{"compound": "Si dangling bond with two Si and one O back bonds near the Si(001)/Al2O3 interface", "system": "0.6 Å into the Si from interface 1, the upper (001) face of Si against Al2O3, total charge 0, reaction: Si• + HCl → Si-Cl + H", "method": "r2SCAN+rVV10", "remark": "one path at one site in one model; the released atom ends up bonded, not free; the products have a lower arrangement; not checked against measurements", "energy difference between final and initial states, E_f − E_i [eV]": -0.84}
{"compound": "Ta guest atoms at the symmetric (11-21)[1-100] tilt boundary of hcp Ru", "system": "sitting substitutionally on Ru positions, solute excess counted as 4.77 solute atoms per nm²", "method": "DFT (r2SCAN)", "shortest Ta–Ru interatomic distance [Å]": 2.54, "net Bader charge of the Ta solute atom [e]": 1.40, "additional expansion perpendicular to the boundary plane vs. the clean boundary [Å]": 0.09}
{"compound": "rutile TiO2 with 1 Al for Ti and 1 F for O in 8 formula units", "system": "lowest arrangement found, (101) film clamped to the lattice of RuO2, space group P1", "method": "DFT-PBEsol", "remark": "not checked against measurements; for one orientation of the dopants", "strain energy with respect to the stress-free structure [meV per formula unit]": 12.6, "mean of the two in-plane principal stresses (tension taken as positive) [GPa]": -4.3, "strain applied to the film plane via the basal-plane lattice parameter (tension positive) [%]": -2.54, "c-parameter misfit strain imposed on the film plane (+ tensile, − compressive) [%]": 5.42}
{"compound": "the reaction RuCl2(CO)3(g) + 4 [AlH(CH3)2]2(g) → RuAl6(s) + 2 AlCl(g) + 3 CO(g) + 4 H2(g) + 16 CH3(g)", "method": "CCSD(T) with measured sublimation enthalpies and rev-vdW-DF2's formation energy of the solid", "heat of reaction at 298 K (ΔH) [eV]": 29.14}
{"compound": "amorphous InGaZnO4 of low density (5.53 g/cm³)", "system": "In atom (bonded to 5 O; to 6 O without the defect; 3.66 Å from the defect) at an O vacancy holding two H (charge 0; as two H on metals; the missing O was bonded to 2 In and 2 Zn; nearest metals In at 2.0 Å, Zn at 2.2 Å, In at 2.3 Å, Zn at 2.5 Å and Zn at 3.5 Å)", "method": "DFT (r2SCAN)", "remark": "not checked against measurements; a learned potential made the glass; with the core hole its sign may differ", "initial-state In 1s core-level binding energy shift relative to the In average in the defect-free film [eV]": -0.30, "In 1s binding energy shift without final-state effects, relative to the same atom in the absence of the defect [eV]": 0.09}
{"compound": "(101) surface of α-cristobalite SiO2 with a single-silanol density of 4.9 nm⁻²", "system": "Si atom (in H2ISi; bonded to 2 H and I, and to O of the surface) of the adsorbed product of the step O-H* + SiH2I2 → O-SiH2I* + HI, coverage 0.61 × 10¹⁴ cm⁻²", "method": "r2SCAN+rVV10", "remark": "the product may have lower forms", "Si-H bond distance [Å]": 1.47, "Si-I bond distance [Å]": 2.47, "r(Si_ads–O_surf) [Å]": 1.61, "height above the topmost non-hydrogen atom of the adsorbate-free surface [Å]": 1.4}
{"compound": "an isolated pair of neutral F and Te atoms", "system": "lowest electronic state found, head-on collision, by centre-of-mass energy", "method": "scalar-relativistic r2SCAN", "remark": "not checked against measurements", "apsis of the collision at 1 eV [Å]": 1.492, "apsis of the collision at 3 eV [Å]": 1.440, "apsis of the collision at 10 eV [Å]": 1.323, "apsis of the collision at 30 eV [Å]": 1.163, "apsis of the collision at 100 eV [Å]": 0.944, "apsis of the collision at 300 eV [Å]": 0.710}
{"compound": "amorphous HfO2 bearing 6.7 OH groups per square nanometer", "system": "surface O atom (bonded to 4 Hf; 3.5 Å below the surface's top heavy atom)", "method": "r2SCAN+rVV10", "remark": "one small patch, and a learned potential made the glass", "O-Hf bond length (min) [Å]": 2.08, "largest bond length d(O–Hf) [Å]": 2.68}
{"compound": "gas-phase ion-pair formation e⁻ + CuCp(C2H4) → CuCp⁻ + C2H4⁺ + e⁻", "method": "ωB97M-V//ωB97X-D3(BJ)", "remark": "not checked against measurements; a structure keeps a stray imaginary mode", "0 K thermochemical limit for the reaction [eV]": 11.13}
{"compound": "V_Ru on the Ru/Si-terminated (110) surface of CsCl-type RuSi", "system": "ideal bulk termination", "method": "DFT (r2SCAN)", "remark": "not checked against measurements", "Vineyard hopping prefactor ν, [001] direction [THz]": 2.0, "abs(ν‡), imaginary mode at the transition state, along [001] [THz]": 2.6}
{"compound": "Na adatom on free-standing 1L 1H-WSe2 with one top-face Se atom exchanged for O", "method": "RPBE on r2SCAN+rVV10 geometries", "remark": "not checked against measurements", "through-sheet diffusion barrier from above, starting at the landing site [eV]": 5.66, "ΔE‡ for upward passage through the sheet, relative to the landing site on the lower face [eV]": 5.25}
{"compound": "the gas-phase dissociation Bi(SH)2⁺ → Bi(SH)⁺ + SH", "method": "ωB97M-V//ωB97X-D3(BJ)", "remark": "not checked against measurements", "ΔE of dissociation at 0 K [eV]": 2.42}
{"compound": "amorphous GaZnO_x (Ga/Zn = 5/1)", "system": "O atom (bonded to 2 Ga and 1 Zn; 1.90 Å from the defect) at interstitial H (charge +1; as a hydroxyl; nearest metals Ga at 2.3 Å, Ga at 2.4 Å, Ga at 2.5 Å, Ga at 2.5 Å and Ga at 3.1 Å)", "method": "DFT (r2SCAN)", "remark": "not checked against measurements; a learned potential made the glass; without the cell's charged background, about 0.2 eV higher per unit of positive charge; with the core hole its sign may differ", "initial-state O 1s core-level binding energy shift relative to the O average in the defect-free film [eV]": -0.07, "O 1s binding energy shift without final-state effects, relative to the same atom in the absence of the defect [eV]": 0.04}
{"compound": "one Cl atom replacing one O atom in amorphous In-Ga-Zn oxide (In:Ga:Zn atomic ratio 1:3:2)", "system": "original O coordination: 1 Ga at 1.85 Å, 2 In at 2.06 and 2.12 Å, 1 Zn at 2.47 Å, electron chemical potential at the CBM, referred to half a molecule each of Cl2 and O2", "method": "DFT (r2SCAN)", "remark": "a learned potential made the glass; not checked against measurements; one site in one model", "defect formation energy E^f[X^q] for q = +1 [eV]": 2.32}
{"compound": "the gas-phase dissociative ionization e⁻ + nPrNH2 → CH3CH2CH2NH + H⁺ + 2 e⁻", "system": "parent molecule: propylamine", "method": "r2SCAN-D4//ωB97X-D3(BJ)", "0 K thermochemical limit for the reaction [eV]": 17.57}
{"compound": "OH-terminated a-Al2O3 with 7.2 HCl/nm² adsorbed (rearranged structure)", "system": "in-plane supercell area: 1.11 nm2", "method": "r2SCAN+rVV10", "remark": "a rebuilt layer, which a real surface needn't reach; from a provisional projection; one patch of a glass that a learned potential made", "H-O ICOHP (avg.), added H attached to 1 O [eV]": -8.77, "ICOBI-derived mean bond order of H–O bonds formed by added H having 1 O in the first coordination shell": 0.71}
{"compound": "the reaction SiH* → H* + Si* on Ni(111)", "method": "rev-vdW-DF2", "remark": "not checked against measurements", "energy change of the surface reaction, each species adsorbed on its own [eV]": -0.17}
{"compound": "2H-aluminum nitride", "system": "selenium-on-nitrogen substitution (Se_N), charge state +1", "method": "DFT-PBEsol", "on-site spring constant k_min of selenium in the most compliant direction [eV/Å²]": 17.2, "Se self-force constant in the principal direction of intermediate stiffness [eV/Å²]": 18.3, "on-site spring constant k_max of selenium in the direction of greatest stiffness [eV/Å²]": 18.3}
{"compound": "amorphous multicomponent oxide with In, Ga and Zn cations in a mole ratio of 1:1:2", "system": "O atom (bonded to 2 In and 2 Zn at 2.02 to 2.23 Å), quenched sample no. 4, free of defects", "method": "DFT (r2SCAN)", "remark": "such values missed their lab check; a learned potential made the glass; the sign means little, as η is near 1", "¹⁷O QCC (C_Q) [MHz]": -1.85, "asymmetry parameter η of the electric field gradient tensor": 0.98}
{"compound": "Si(100)-(2×1), with one OH and one H on each dimer, and every OH on the same side of the row", "system": "band of the O-H stretch of OH bonded to Si (one mode per cell) at the reacting site after the step O-H* + HfCl4 → O-HfCl3* + HCl, 1.2 nm² cell", "method": "DFT-PBEsol", "remark": "the product may have lower forms", "d_avg of the bonds involved in the stretching mode [Å]": 0.973}
{"compound": "hexagonal cadmium selenide", "system": "copper-on-cadmium substitution (Cu_Cd)", "method": "DD-RSH-CAM", "remark": "spin-orbit coupling matters here, and is left out; less sure for a partly filled d or f shell; this method missed its lab check", "(-1/0) thermodynamic transition level above the valence band edge [eV]": 1.67, "(-1/0) thermodynamic transition level below the conduction band edge [eV]": 0.44, "measured": "CdSe (P63mc): defect level above the valence band = 0.64 eV (for Cu, acceptor, on Cd site)"}
{"compound": "amorphous multicomponent oxide with In, Ga and Zn cations in a mole ratio of 2:1:1", "system": "Ga atom (bonded to 4 O; 3.45 Å from the defect) at an O vacancy holding one H (charge -1; as H on metal; the missing O was bonded to 2 In and 1 Ga; nearest metals Ga at 1.5 Å, In at 1.7 Å, In at 2.3 Å, Ga at 3.8 Å and In at 3.9 Å)", "method": "HSE06 on r2SCAN geometries", "remark": "such values missed their lab check; a learned potential made the glass; metals trap two of the electrons, and in HSE06 such forms are almost never as stable as charge +1", "⁷¹Ga quadrupole coupling constant (C_Q) [MHz]": 20.5}
{"compound": "TiN(111), with a full layer of NH in the places of the next N", "system": "reaction N-H* + MoO2Cl2 → N-MoO2Cl* + HCl, 0.93 nm² cell", "method": "optB88-vdW//r2SCAN+rVV10", "remark": "r2SCAN+rVV10 missed its lab check on barriers; crowded by its periodic images; the adsorbed molecule is an ion", "E_a from the adsorbed state [eV]": 1.25}
{"compound": "O_i in a-Ga-Zn-O (Ga:Zn = 1:2)", "system": "at a site where it rests at charge 0 as a peroxide ion, with O bonded to Zn at 1.97 Å, Ga at 2.21 Å, Zn at 2.24 Å, and O bonded to Zn at 1.93 Å, Zn at 2.00 Å", "method": "HSE06 (relaxed in HSE06)", "remark": "a learned potential made the glass; not checked against measurements, and a related check on crystals missed; one site in one model; includes a lasting rearrangement of the glass", "defect correlation energy U_eff [eV]": -0.68}